According to r2SCAN+rVV10, Na2TlGaSe4 (I-42m) has a nearest neighbours (Ga–Se) of 2.43 Å, a nearest neighbours (Tl–Se) of 2.68 Å and a nearest neighbours (Na–Se) of 3.16 Å. At the r2SCAN+rVV10 level, At₅Cs₄K (I4/mmm) shows a calculated least direct gap of 3.57 eV, a calculated band gap with spin-orbit coupling of 2.76 eV and a calculated least direct gap with spin-orbit coupling of 2.76 eV. According to DFT-r2SCAN, Ir₅MgZr₄ (P4/mmm) has a field gradient Vzz (Mg) of -0.01 ×10²¹ V/m². At the DFT-r2SCAN level, PbSbO2Cl (Cmcm) shows a mean electron mass of 0.35 m_e. At the r2SCAN+rVV10 level, K₃S₆Sr₂U (C2/m) shows a nearest neighbours (U–S) of 2.65 Å, a nearest neighbours (Sr–S) of 2.97 Å and a nearest neighbours (K–S) of 3.13 Å. At the DFT-r2SCAN level, HfMg₂Pd₃ (P4/mmm) shows a plasma frequency of 5.97 eV, a rms Fermi velocity of 6.98 ×10⁵ m/s, a resistivity times mean free path of 10.0 ×10⁻¹⁶ Ω m², a lowest plasma frequency of 5.78 eV, a highest plasma frequency of 6.34 eV and a resistivity times mean free path along best axis of 8.48 ×10⁻¹⁶ Ω m². According to r2SCAN+rVV10, Br₆GdK₃ (C2) has an effective density of valence states at 300 K of 3.1e+20 per cm³, a distance to the next valence band of its spin of 0.01 eV and a distance to the valence top of the other spin of 0.06 eV. At the DFT-r2SCAN level, Al₆Sc₂Y (P6/mmm) shows a states at the Fermi level of 0.35 per eV per atom. According to r2SCAN+rVV10 shifted to the HSE06 gap, KMnNa₂S₄ (I4̄2m) has a refractive index at 589 nm (across c) of 3.15 and a refractive index at 589 nm (along c) of 2.98. According to DFT-r2SCAN, Th2CP (R-3m) has a field gradient Vzz (Th) of 3.84 ×10²¹ V/m², a field gradient's asymmetry (Th) of 0.00, a quadrupole coupling size (Th) of 289 MHz, a highest NQR line (Th) of 86.7 MHz, a field gradient Vzz (C) of 0.08 ×10²¹ V/m² and a field gradient's asymmetry (C) of 0.00. At the r2SCAN+U level, F₈LiNp₂ (C2/m) shows a net moment of 0.00 μB/atom. At the DFT-r2SCAN level, Pd₃Sn₄Y₂Zn (P4̄m2) shows a mean interband ε2 from 800 to 2500 nm of 27.